Simulation summary

Crystal	Case	Functional	Remark	Result
amorphous SrTiO3	reaction Ti-O + HCl → Ti-Cl + H-O of one molecule with one Ti-O bond, at one 1.83 Å bond picked as typical, with the attacked Ti bonded to 5 O, and the leaving O to 2 Ti and 2 Sr at angles of 90°, 94° and 129° to the bond, in the product	r2SCAN+rVV10	a learned potential made the glass; other bonds change too; the molecule falls apart with no barrier; the attacked bond doesn't fully break	partial charge of the attacked titanium from Bader analysis 2.22 e; atoms-in-molecules (AIM) net charge of the leaving oxygen -1.39 e; Bader charge on the Cl atom of the molecule -0.75 e; q_Bader(transferred H) 0.63 e
glassy TiSi₂O₆	reaction Ti-O + NH3 → Ti-NH2 + H-O of one molecule with one Ti-O bond, pre-reaction complex at a representative 1.79 Å Ti–O bond, attacked Ti coordinated by 5 O, leaving O by 2 Ti at 120° to that bond	r2SCAN+rVV10	a learned potential made the glass; other bonds change too	partial charge of the attacked titanium from Bader analysis 2.31 e; atoms-in-molecules (AIM) net charge of the leaving oxygen -1.06 e; Bader charge on the N atom of the molecule -1.25 e; q_Bader(transferred H) 0.47 e